Simulation summary

Compound; Case; Functional; Remark; Stable charge across the gap of bixbyite In2O3 [e]
chlorine-decorated oxygen vacancy close to the a-Al2O3/bixbyite-In2O3(001) interface; in the amorphous Al2O3, 1.2 Å away from interface 1; r2SCAN; "one site in one model; shallow levels aren't counted"; 1